Simulation summary

Task: estimate the PBEsol ΔSCF on r²SCAN+rVV10 geometries result for a C atom (in a molecule with no bond to the surface; bonded to 3 H and Hf; one of 2 alike) of intact adsorbed HfCp2Me2 on α-cristobalite SiO$_{2}$ (101) with silanol number α$_{OH}$ = 4.9 nm⁻² (single silanols) (at a coverage of 0.61/nm²) (remark: not checked against measurements).
Answer: core-level C 1s binding-energy shift (relative to C bonded to 3 H and Hf in gaseous HfCp2Me2) -0.28 eV

Q: What does PBEsol ΔSCF on r²SCAN+rVV10 geometries give for a C atom (in C4H10Al; bonded to 2 H, C and Al, and to Hf of the surface) of reacted AlEt3 (split into C4H10Al (on Hf and O) and C2H5 (on Hf)) on bare monoclinic HfO2(001) (coverage 0.95 per nm²) (remark: not checked against measurements; the surface is metastable, as it has a lower form; other products may be lower)?
A: The ΔBE(C 1s) vs. C bonded to 2 H, C and Al in AlEt3(g) is -0.47 eV.